formula; symmetry; case; theory; result; experimental value
AgPtCuAl; Pmmm, no. 47; -; DFT (r2SCAN); "density ρ 11.35 g/cm3; mean distance to the closest neighbouring atom 2.642 angstrom; average distance d_avg from Pt to the 12 nearest atoms 2.738 angstrom; average distance d_avg from Ag to the 12 nearest atoms 2.738 angstrom"; -
zincblende GaSb; -; (001) plane strained biaxially by -2%; DFT (r2SCAN); "density ρ 5.649 g/cm3; mean distance to the closest neighbouring atom 2.635 angstrom; shortest Ga–neighbor distance in the first coordination shell 2.635 angstrom; longest Ga bond length in the first coordination shell 2.635 angstrom; strain component in the direction normal to (001) 1.683 %"; unstrained GaSb (F-43m): density 5.6 g/cm³